Simulation summary

## TeOF2 [P212121]
r²SCAN+rVV10 results
net magnetization: 0.00 Bohr magnetons per atom

## CaBe5 [P6/mmm]
DFT (r2SCAN) results
ΔE_f: 0.11 eV/atom

## TlVO2(TeO3) [#33]
hybrid DFT (HSE06) results
calculated electronic band gap: 3.54 eV

## Ba3SrPt2 [#164]
DFT (r2SCAN) results
net magnetization: 0.00 Bohr magnetons per atom

## TlNi2S3 [P-3m1]
DFT (r2SCAN) results
high-frequency dielectric constant ε_∞: 24.80

## BaHgBO3 [#12]
r²SCAN+rVV10 results
calculated electronic band gap: 2.86 eV

## RbVMoO6 [#1], without spin polarization
DFT (r2SCAN) results
volume: 15.1 Å³ per atom

## CeTh2O4S2 [#139]
DFT (r2SCAN) results
ΔE_f: -3.48 eV/atom